Simulation summary

transition-state theory on optB88-vdW//r2SCAN+rVV10 predicts that the reaction Hf(NMe2)4 → HfC8H24N4(H)* (in which the surface's O-H bond parts, with what it took from the surface in brackets; Hf(NMe2)4 = tetrakis(dimethylamido)hafnium) at a full inhibitor layer of p-toluidine (bound by toluidine + OH* → C7H8N* + H2O; 4.2 per nm²), less one molecule per cell, on amorphous HfO2 with 6.7 OH per nm² (1.19 nm² cell, gas at 10 Pa) (remark: not checked against measurements; one patch of a glass that a learned potential made; with estimated vibrations) has an activation energy for reaction out of the adsorbed state from the Arrhenius equation at 250 °C of 0.58 eV, a log10 of the rate constant from the adsorbed state in s⁻¹ at 250 °C of 3.5, a log10 of the backward rate constant (s⁻¹) at 250 °C of 9.7 and a log₁₀ of the forward reaction rate per surface site (s⁻¹) at 250 °C, back reaction ignored of -1.3.
transition-state theory on rev-vdW-DF2//r2SCAN+rVV10 predicts that the reaction ZrCp(NMe2)3 → Zr(C5H5)(NMe2)2* + NMe2* (ZrCp(NMe2)3 = (cyclopentadienyl)tris(dimethylamido)zirconium) on bare TiN(100) surface (1.16 nm² cell, gas at 10 Pa) (remark: this method missed its lab check on sticking probabilities; a higher saddle may lie on the way; a structure isn't fully relaxed; crowded by its periodic images) has an activation energy for reaction out of the adsorbed state from the Arrhenius equation at 250 °C of 0.80 eV, a log10 of the rate constant from the adsorbed state in s⁻¹ at 250 °C of 4.7, a log10 of the backward rate constant (s⁻¹) at 250 °C of -1.0 and a log₁₀ of the forward reaction rate per surface site (s⁻¹) at 250 °C, back reaction ignored of 3.0.
transition-state theory on r2SCAN+rVV10 predicts that the reaction HfCpCl3 → C5H4Cl3Hf* + H* (by C-H scission; HfCpCl3 = trichloro(cyclopentadienyl)hafnium) at a full inhibitor layer of aniline (bound by aniline → C6H6N* + ½ H2; 2.7 per nm²) on W(110) (clean surface) (1.48 nm² cell, gas at 10 Pa) (remark: not checked against measurements; with estimated vibrations) has an activation energy for reaction out of the adsorbed state from the Arrhenius equation at 250 °C of 1.38 eV, a log10 of the prefactor of the reaction from the adsorbed state in s⁻¹ at 250 °C of 12.2, a log10 of the rate constant from the adsorbed state in s⁻¹ at 250 °C of -1.1, a log10 of the backward rate constant (s⁻¹) at 250 °C of 4.8 and a log10 of the reaction probability per surface collision at 250 °C of -12.5.